Simulation summary

With hybrid DFT (HSE06), we obtain for GeSi7 (Cm, No. 8) a minimum distance from Si to its nearest neighbors of 2.346 Å and a maximum distance from Si to its first-shell neighbors of 2.402 Å. With AM05+U, we obtain for MgLu3Y2 (P4/mmm) (on the lattice of MgLa3Y2) an electronic density of states near the Fermi level (within about 0.2 eV) of 1.606 states/eV per atom. With WC, we obtain for ScPd2Zn (P4/mmm, No. 123) an electronic density of states near the Fermi level (within about 0.2 eV) of 0.642 states/eV per atom and an average Fermi velocity of 3.829 10⁵ m/s. Calculations on Ga3PSb2 (Imm2, No. 44) with DFT (r2SCAN) yield an enthalpy of formation of -0.3 eV/atom. With hybrid DFT (HSE06), we obtain for K2GeCl6 (I4/m, No. 87) ([100]–[001] shear strain: +3%) a computed minimum direct band gap of 3.354 eV. Calculations on CaRhP (I4_1md, No. 109) with DFT (PBEsol) yield a ρ(300 K) of 71 micro-ohm cm. Calculations on SrZn2GeP (I4mm, No. 107) with optB88-vdW yield an atomic volume of 22 A^3/atom. Calculations on NbMo5PtCu (Pmm2, No. 25) with AM05 yield an electronic density of states near the Fermi level (within about 0.2 eV) of 1.071 states/eV per atom. Calculations on YSc3Ag6 (Amm2, No. 38) with PET-MAD-S 1.6 (machine-learned potential) yield an atomic volume of 20 A^3/atom. Calculations on In3Ga3SSe5 (Cm, No. 8) with HSE06+D3(BJ) yield an atomic volume of 25 A^3/atom. Calculations on CaCuAg (Imma) with MACE-MPA-0 (machine-learned potential) yield a modulus of rigidity (Hill average) of 21.31 GPa, a VRH-averaged elastic modulus E of 56.18 GPa, a ν_VRH of 0.318, a speed of sound (longitudinal, polycrystalline) of 3.728 km/s, a shear sound speed (polycrystalline) of 1.924 km/s and a θ_D from the mean sound velocity of 234.9 K. Calculations on Sc2Nb2O7 (C2/m) with DFT (r2SCAN) yield a computed band gap E_g of 0.0 eV. Calculations on SrPb2Se3 (P-3m1, No. 164) with DFT (r2SCAN) yield an atomic volume of 30 A^3/atom. Calculations on LaMoNAs (P4/nmm, No. 129) with DFT (PBEsol) (remark: without LO-TO splitting) yield an ω_max(Γ) of 625 1/cm. With PET-MAD-S 1.6 (machine-learned potential), we obtain for MgAgGaSe3 (Cm, No. 8) an atomic volume of 25 A^3/atom. With DFT (PBEsol), we obtain for rock-salt TiN (Fm-3m) (+2% biaxial strain in the (111) plane) (remark: without LO-TO splitting) an ω_max(Γ) of 513 1/cm. With hybrid DFT (HSE06), we obtain for Sc2TeS (R3m) a computed band gap E_g of 0.0 eV. Calculations on Co4Ni4As3P (I4mm, No. 107) with WC (remark: doubtful: the average over energy may be far from the value at the Fermi level itself, and can even change the other way) yield an electronic density of states near the Fermi level (within about 0.4 eV) of 0.517 states/eV per atom. With HSEsol, we obtain for MgPdGa (I4mm, No. 107) an electronic density of states near the Fermi level (within about 0.2 eV) of 0.243 states/eV per atom and an average Fermi velocity of 9.991 10⁵ m/s. Calculations on IrAsTe (P2_13, No. 198) with DFT (PBEsol) yield an ε_∞ (isotropic average) of 19.24, a zero-frequency electronic refractive index (directional average) of 4.387 and a refractive index difference n_e − n_o of 0.000. Calculations on Hf2NbGa (P4/mmm) with DFT (PBEsol) (remark: doubtful) yield a Drude plasma energy ħω_p along the c axis of 3.018 eV and a c-axis resistivity–mean free path product of 19.77 10⁻¹⁶ Ω m². With PET-OMAD-S+D3(BJ) (machine-learned potential), we obtain for KBeSb (P63/mmc) a single-crystal elastic constant C44 of 21.51 GPa, a ν_VRH of 0.222, a speed of sound (longitudinal, polycrystalline) of 4.720 km/s, a shear sound speed (polycrystalline) of 2.822 km/s and a θ_D from the mean sound velocity of 316.7 K. With DFT (LDA), we obtain for Ca3Al3Si2TaO14 (P321) an electron band mass of 1.58 mₑ. With hybrid DFT (HSE06), we obtain for IrCo7 (Fm-3m, No. 225) (in the unit cell of IrRh7) (remark: without LO-TO splitting) an ω_max(Γ) of 251 1/cm.